{"formula": "CuMg14CoO16", "sg": "Pmmm", "xc": "r²SCAN+U", "NN Cu–O separation [angstrom]": 2.03, "NN Mg–O separation [angstrom]": 2.03, "NN Co–O separation [angstrom]": 2.10}
{"formula": "Co2ZrGa intermetallic", "sg": "P6_3/mmc", "xc": "r²SCAN", "minimum Co–Co interatomic distance [angstrom]": 2.39, "NN Co–Ga separation [angstrom]": 2.52, "NN Co–Zr separation [angstrom]": 2.68}
{"formula": "C12H12BrIO2", "sg": "P-1", "xc": "r²SCAN+rVV10", "NN C–H separation [angstrom]": 1.08, "NN C–O separation [angstrom]": 1.22, "minimum C–C interatomic distance [angstrom]": 1.39, "NN C–Br separation [angstrom]": 1.90, "NN C–I separation [angstrom]": 2.13}
{"formula": "RaSrCu2O4", "sg": "P4/mmm", "xc": "r²SCAN", "NN Cu–O separation [angstrom]": 1.98, "NN Sr–O separation [angstrom]": 2.60, "NN Ra–O separation [angstrom]": 2.84}
{"formula": "IO7PPb2", "sg": "P2_1/c", "xc": "r²SCAN", "NN P–O separation [angstrom]": 1.54, "NN I–O separation [angstrom]": 1.82, "NN Pb–O separation [angstrom]": 2.47}
{"formula": "Ca2AgAl3", "sg": "P63/mmc", "xc": "r²SCAN", "NN Ag–Al separation [angstrom]": 2.81, "NN Ca–Al separation [angstrom]": 3.27}
{"formula": "TlSbO3", "sg": "P-31c", "xc": "r²SCAN+rVV10", "NN Sb–O separation [angstrom]": 2.00, "NN Tl–O separation [angstrom]": 2.54}
{"formula": "thallium palladium indium chloride TlPdInCl6", "sg": "P312", "xc": "r²SCAN+rVV10", "NN Pd–Cl separation [angstrom]": 2.52, "NN In–Cl separation [angstrom]": 2.53, "NN Tl–Cl separation [angstrom]": 3.14}